| compound | symmetry | case | functional | remark | result |
|---|---|---|---|---|---|
| Zr3NbN4 | Cmmm | - | GGA-PBEsol | - | lattice parameter a 6.381 Å; b-axis length 9.012 Å; c 3.184 Å; mass density 7.665 g/cm3; mean distance to the closest neighbouring atom 2.248 Å; minimum first-shell distance around N 2.242 Å |
| HfSnO4 | P2_12_12 | - | LDA | doubtful: it relaxed to a cell whose proportions differ from the given one's by over 8% | formation energy -2.95 eV atom⁻¹ |
| InGaN2 | P-4m2 | +1% (001) biaxial strain, out-of-plane dimension fixed | r2SCAN+D4 | - | strain-induced change in total energy 2.927 meV per atom; ⟨σ∥⟩ (tension positive) 3.465 GPa |
| TaZrCN | R3m | - | AM05 | - | calculated band gap 0.00 eV |
| Sc3InGaN5 | R3m | - | revTPSS | - | harmonic average of the effective mass of holes over crystal directions 0.605 mₑ |
| inverse Heusler Mn2CoGe | F-43m | +1% uniaxial strain along [001] | GGA-PBEsol | doubtful | electronic density of states near the Fermi level (within about 0.2 eV) 0.833 states/eV per atom; mean carrier speed at the Fermi energy 1.232 10⁵ m/s; spin polarization near the Fermi level 96.77 %; maximum local spin moment 2.652 μ_B; strain-induced change in total energy 0.363 meV per atom; applied uniaxial stress (σ > 0 for tension) 1.160 GPa |
| As4Se4BrClI2 | - | nanosheet | GGA-PBEsol | - | lattice parameter a 3.818 Å; b-axis length 9.823 Å; mean distance to the closest neighbouring atom 2.558 Å; distance between the outermost atomic planes 6.963 Å; minimum first-shell distance around Se 2.420 Å; distance from Se to its farthest first-shell neighbor 2.649 Å |
| rocksalt thallium chloride | Fm-3m | - | SCAN | - | ΔE relative to the CsCl-type structure 5.03 meV per atom |
| In2AlN3 | Cmc2_1 | (100) plane strained biaxially by -1.6% | revPBE+D3(BJ) | - | calculated band gap 1.16 eV |
| Pb2TeS | Imma | - | GGA-PBEsol | - | mass density 8.338 g/cm3; mean distance to the closest neighbouring atom 2.988 Å; lattice parameter a 7.487 Å; b-axis length 7.753 Å; c 7.879 Å; mean radius of the first coordination shell around the lead site 3.326 Å |
| Fe3Co3PtNi5 | Pm | +2.4% uniaxial strain along [001] | LDA | - | magnetic moment 1.35 μ_B/atom |
| AgNaO | P4/mmm | - | GGA-PBE | - | incompressibility 52 GPa |